Calculated properties

formula  symmetry  functional  remark  ΔE_mix vs. P4/nmm HfPt and P4/nmm VPt [meV atom⁻¹]
HfV₃Pt₄  I4mm  OFR2  doubtful: the cell and its end members may not have kept one structure  36.59
HfVPt2  Imma  hybrid DFT (HSE06)  doubtful: the cell and its end members may not have kept one structure  88.87